DFT results

Q: What does r²SCAN give for CaSbF5 [C2/c]?
A: The hole mass (at 3° from [101]) is 3.3 m_e, the hole mass (along b) is 7.9 m_e and the hole mass (at 2° from [10−1]) is 8.2 m_e.